With DFT-r2SCAN, we obtain for In5P3S3 (Cm) a calculated bandgap of 1.35 eV.
Calculations on SnHgK2Se4 (I-42m, #121) with HSEsol (remark: without LO-TO splitting) yield a highest-frequency Γ mode without LO–TO splitting of 248 1/cm.